Computed values

Within transition-state theory on rev-vdW-DF2//r2SCAN+rVV10, the reaction O-AlCl2* + OH → O-AlCl(OH)* + Cl (ligand's substitution by a radical; following O-H* + AlCl3 → O-AlCl2* + HCl; the grafted Al is bonded to one O and one OH of the surface) on (101) face of α-cristobalite (SiO₂) bearing 4.9 single silanols (≡Si–OH) per square nanometre (cell area 1.63 nm²) (remark: not checked against measurements; an electron probably moves on adsorption; the products lie above the transition state; the surface has already gained unpaired spins) is found to have a base-10 log of the elementary-step rate constant, in s⁻¹, from the adsorbed initial state at 100 °C of 9.0, a base-10 log of the elementary-step rate constant, in s⁻¹, from the adsorbed initial state at 200 °C of 9.7, a base-10 log of the elementary-step rate constant, in s⁻¹, from the adsorbed initial state at 300 °C of 10.2 and a base-10 log of the elementary-step rate constant, in s⁻¹, from the adsorbed initial state at 400 °C of 10.5.
Within transition-state theory on HSE06-D3(BJ)//r2SCAN+rVV10, the reaction SiHCl3(g) → SiHCl2* + Cl* (dissociative adsorption; the two halves go to the two atoms of one dimer) at whichever two nearby dimer atoms give the lowest path (bare Si and bare Si) on clean silicon (001) 2×1 surface under an equibiaxial in-plane strain of +3.0% (2.51 nm² supercell) (remark: r2SCAN+rVV10 missed its lab check on barriers; a barrierless path may exist) is found to have a log10[k(800 °C)/s⁻¹], starting from the adsorbed state of 11.5 and a log10[k(1000 °C)/s⁻¹], starting from the adsorbed state of 11.6.
The reaction PH3(g) → PH2* + H* (dissociative adsorption) at the two atoms of one dimer (bare Si and bare Si) on clean Si(001)-2×1 with one Ge atom just underneath the site (2.36 nm² supercell) was studied in transition-state theory on RPBE//r2SCAN+rVV10 (remark: r2SCAN+rVV10 missed its lab check on barriers), where its log10[k(1000 °C)/s⁻¹], starting from the adsorbed state equals 10.3.